Computed values

r2SCAN on HSE06 geometries run on tetragonal strontium titanate (I4/mcm, #140), missing Ti atom (VTi), charge -1, spin 1/2, about C1 symmetry, nucleus: Sr with 12 O at 2.50 to 2.94 Å, 2.5 Å from the atom with the most spin (remark: this charge is never the stable one; the state is in doubt; some of the distortion may be the host's own; the isotropic part lacks core polarization) finished: isotropic HFC of ⁸⁷Sr = 0.86 MHz, ⁸⁷Sr anisotropic hyperfine coupling b (A∥ = a + 2b) = -0.42 MHz